We ran r2SCAN on CeReB4 in Pbam and found that its Ce 5d partial density of states at the Fermi level per eV per Ce atom is 0.18, its Ce 4f partial density of states at the Fermi level per eV per Ce atom is 0.91, its Re 5d partial density of states at the Fermi level per eV per Re atom is 0.56 and its B 2p partial density of states at the Fermi level per eV per B atom is 0.063.
We ran r2SCAN on RuPdPt14 in P4/mmm and found that its Ru 4d partial density of states at the Fermi level per eV per Ru atom is 1.39, its Pd 4d partial density of states at the Fermi level per eV per Pd atom is 1.44 and its Pt 5d partial density of states at the Fermi level per eV per Pt atom is 1.49.
We ran r2SCAN on Pd5AuP in P4/mmm and found that its Pd 4d partial density of states at the Fermi level per eV per Pd atom is 0.34, its Au 5d partial density of states at the Fermi level per eV per Au atom is 0.15 and its P 3p partial density of states at the Fermi level per eV per P atom is 0.36.
When Mg5NiZn4 in P4/mmm is calculated with r2SCAN, the Ni 3d partial density of states at the Fermi level per eV per Ni atom is 0.56 and the Zn 3d partial density of states at the Fermi level per eV per Zn atom is 0.004.
When Ti5TaFe6 in Cmmm is calculated with r2SCAN, the Ti 3d partial density of states at the Fermi level per eV per Ti atom is 0.30, the Ta 5d partial density of states at the Fermi level per eV per Ta atom is 0.36 and the Fe 3d partial density of states at the Fermi level per eV per Fe atom is 0.52.
We ran r2SCAN on ZrSb in P213 and found that its Zr 4d partial density of states at the Fermi level per eV per Zr atom is 0.69, its Sb 5s partial density of states at the Fermi level per eV per Sb atom is 0.014 and its Sb 5p partial density of states at the Fermi level per eV per Sb atom is 0.13.
When Y3CoAg in P-1 is calculated with r2SCAN, the Y 4d partial density of states at the Fermi level per eV per Y atom is 0.88, the Co 3d partial density of states at the Fermi level per eV per Co atom is 0.54 and the Ag 4d partial density of states at the Fermi level per eV per Ag atom is 0.050.
When Y10Sb3Se7 in C2/m is calculated with r2SCAN+rVV10, the Y 4d partial density of states at the Fermi level per eV per Y atom is 0.72, the Sb 5s partial density of states at the Fermi level per eV per Sb atom is 0.007, the Sb 5p partial density of states at the Fermi level per eV per Sb atom is 0.12 and the Se 4p partial density of states at the Fermi level per eV per Se atom is 0.068.
We ran r2SCAN on VZn6 in Fm-3m and found that its V 3d partial density of states at the Fermi level per eV per V atom is 1.76 and its Zn 3d partial density of states at the Fermi level per eV per Zn atom is 0.009.
We ran r2SCAN+rVV10 on PtV2S6 in C2/m and found that its Pt 5d partial density of states at the Fermi level per eV per Pt atom is 0.44, its V 3d partial density of states at the Fermi level per eV per V atom is 0.28 and its S 3p partial density of states at the Fermi level per eV per S atom is 0.079.
We ran r2SCAN on ZrTi2InB in P4/mmm and found that its Zr 4d partial density of states at the Fermi level per eV per Zr atom is 0.27, its Ti 3d partial density of states at the Fermi level per eV per Ti atom is 0.48, its In 5s partial density of states at the Fermi level per eV per In atom is 0.001, its In 5p partial density of states at the Fermi level per eV per In atom is 0.009 and its B 2p partial density of states at the Fermi level per eV per B atom is 0.031.
When Sc4Zr2C3S3 in C2/c is calculated with r2SCAN, the Sc 3d partial density of states at the Fermi level per eV per Sc atom is 0.45, the Zr 4d partial density of states at the Fermi level per eV per Zr atom is 0.60, the C 2p partial density of states at the Fermi level per eV per C atom is 0.063 and the S 3p partial density of states at the Fermi level per eV per S atom is 0.047.